First-principles data

Task: estimate the WC result for a (010)-oriented surface of monoclinic Cd3SSe2 (space group Cc) (19.1 Å thick).
Answer: EA 4.7 eV

Task: estimate the HSE06 result for a (110)-oriented surface of tetragonal WVO4 (space group I41md) (9.4 Å thick) (remark: doubtful).
Answer: EA 4.9 eV

Q: What does HSE12 give for a sheet of TlAsS2 (space group P-1) (2 layers)?
A: The EA is 3.2 eV.

Task: estimate the r2SCAN result for a (010)-oriented surface of monoclinic Pb5HgTe6 (space group C2/m) (20.3 Å thick).
Answer: EA 4.4 eV

Q: What does HSE06 give for a (11-20)-oriented surface of rhombohedral ScSnO2 (space group R-3m) (6.4 Å thick)?
A: The EA is 3.4 eV.

Q: What does HISS give for a thin (001)-oriented layer of Sr2SbBr (~10 Å slab cut parallel to {100} of the cubic parent structure, with Bi occupying the outermost Sb sites)?
A: The EA is 2.6 eV.

Q: What does HSE06 give for a Br dopant on an I site in a sheet of ThNI (12.5% Br-doped)?
A: The EA is 2.7 eV.

Q: What does SG4 give for a (110) film of CdSiSb2 (about 9 Å thick (on the ordered crystal's own axes))?
A: The EA is 4.3 eV.

Task: estimate the optB88-vdW result for the (100) surface of Tl2MnSnTe4 (space group I-42m) (12.6 Å film) (remark: not the ground state).
Answer: EA 4.7 eV

Q: What does LDA give for a two-dimensional crystal of Hf2TiS5Se?
A: The EA is 5.7 eV.

Task: estimate the r²SCAN+D3(BJ) result for a (100)-oriented surface of orthorhombic Si4C3Ge (space group Pmn21) (8.0 Å thick).
Answer: EA 4.5 eV

Task: estimate the PBEsol result for a (010)-oriented surface of monoclinic Cd2HgTe3 (space group Cc) (13.8 Å thick).
Answer: EA 4.3 eV

Task: estimate the PBEsol result for a (010)-oriented surface of orthorhombic InAl4P4As (space group Imm2) (7.9 Å thick).
Answer: EA 4.4 eV

Q: What does SOGGA give for a (100)-oriented surface of tetragonal BeAg2SnTe4 (space group I-42m) (12.1 Å thick)?
A: The EA is 4.3 eV.

Q: What does r2SCAN give for a (100)-oriented surface of tetragonal Na2CrO4 (space group I-42m) (11.0 Å thick)?
A: The EA is 3.8 eV.

Q: What does HSE06 give for a (100)-oriented surface of monoclinic MgSnFeF6 (space group C2) (5.3 Å thick)?
A: The EA is 2.0 eV.